First-principles data

A surface Hf atom (bonded to 4 O, and to 2 O of the adsorbate; 0.8 Å below the adsorbate-free surface's top heavy atom) beside intact adsorbed Mo(CO)6 on clean (001)-oriented monoclinic HfO2 surface (surface concentration Γ = 0.95 nm⁻²) was studied in r2SCAN+rVV10 (remark: the surface is metastable, as it has a lower form; a bond of the surface opens), where its length of the shortest hafnium–oxygen bond equals 1.92 angstrom, its longest Hf–O bond length equals 2.13 angstrom, its minimum substrate–adsorbate bond length d(Hf–O) equals 2.22 angstrom and its Hf-O bond length to adsorbate (max) equals 2.34 angstrom.